Computed values

Sn replacing Ga, plus added H, near the interface of an amorphous SiO2 layer on amorphous InGaZnO4, 2.6 Å into the a-InGaZnO4 from interface 1; DFT (r2SCAN) (remark: one site in one model; shallow levels aren't counted); thermodynamically stable charge state for all Fermi levels in the gap of amorphous InGaZnO4 2 e
near-interface oxygen vacancy in a-HfO2/a-InGaZnO4, a-HfO2 side, 0.7 Å from interface 2, local coordination 2 Hf + 1 Zn; hybrid DFT (HSE06) (remark: one site in one model; shallow levels aren't counted; a lower structure may be missing); thermodynamically stable charge state for all Fermi levels in the gap of amorphous InGaZnO4 2 e